r2SCAN+rVV10 predicts that a free-standing (010) slab of polar orthorhombic (Pca21) ZrO2 with 6 cation layers (bulk P along [001], HF surface density of 2 per 27 Å² on each of the two faces) (remark: not checked against measurements; sensitive to the arrangement of H) has a CN_eff (cation layer 1 from the higher-E_vac side) of 7.2, a CN_eff (cation layer 2 from the higher-E_vac side) of 6.3, a CN_eff (cation layer 3 from the higher-E_vac side) of 6.6, a CN_eff (cation layer 4 from the higher-E_vac side) of 6.6, a CN_eff (cation layer 5 from the higher-E_vac side) of 6.2 and a CN_eff (cation layer 6 from the higher-E_vac side) of 7.1.